DFT results

Calculations on Mo ad-cluster of 4 atoms on Rh(111) (most stable structure located, not reacted with the substrate) with r2SCAN+rVV10 (remark: this method missed its lab check; rests on an intact structure that is metastable against reacting with the surface; the slab's magnetism may be an artefact) yield an energy gain per atom on clustering of isolated adatoms (positive if clustering is favourable) of 0.38 eV, a detachment energy of one atom to an isolated adatom of 0.52 eV, a formation energy per atom relative to the bulk metal of 1.08 eV, an Eb = (E_slab + n E_atom − E_cluster/slab)/n of 4.91 eV and an energy required to break up into separate 2- and 2-atom clusters on the surface of 1.50 eV. Calculations on tetragonal (P42/nmc) Hf0.5Zr0.5O2 with Al on 6.25% of the cation sites and compensating vacancies on 1.56% of the O sites (stress-free, one quasi-random Hf15Zr15Al2O63 cell) with HSE06 hybrid DFT (remark: not checked against measurements; the tetragonal cell is distorted, and is tetragonal only on average) yield a calculated energy gap (counting any defect levels) of 5.6 eV. Calculations on an O vacancy (V_O) in sinoite (disilicon dinitride oxide) (total magnetic moment 1 μB for q = -1 and 0 μB for q = -2) with HSE06 hybrid DFT (remark: a lower electronic state was found; such energies were too low in their lab check) yield an E_opt (vertical), electron photoionization to the conduction band from charge -2 of 2.02 eV and an Eem for hole capture at q = -2 (vertical, if radiative) of 4.58 eV. Calculations on aminated monoclinic HfO2(001), with 3.8 bridging NH2 and 3.8 bridging OH per nm², after replacing 2.8 NH2 per nm² by Cl (1.05 nm² cell) with r2SCAN+rVV10 (remark: a rebuilt layer, which a real surface needn't reach; the starting surface has a lower form) yield a mean Bader charge of added Cl bonded to 1 Hf of -0.69 e and an average Cl–Hf bond length of added Cl bonded to 1 Hf of 2.431 Å.